Simulation summary

Formula  Space group  Theory  Result  experiment
CsCl-type CoSi  Pm-3m  DFT (PBE)  density ρ 6.695 g/cm^3; average nearest-neighbour interatomic distance 2.411 Å; unit-cell parameter a 2.784 Å; shortest distance between cobalt and a neighbouring atom 2.411 Å  CoSi (FeSi type, P213): density 6.592 g/cm³ (X-ray)
ZnAl₂CGe  P3m1  DFT (PBE)  density ρ 4.004 g/cm^3  -